Computed values

1. LiCuSbO4 (Imma): r2SCAN+U mean Bader basin volume V_Bader of Li 3.4 Å3, mean Bader basin volume V_Bader of Cu 9.6 Å3, mean Bader basin volume V_Bader of Sb 9.1 Å3, mean Bader basin volume V_Bader of O 14.4 Å3
2. Fe2(CO3)3 (R3): r2SCAN+U hull distance 55 meV per atom, crystallographic density D_x 2.91 g/cm3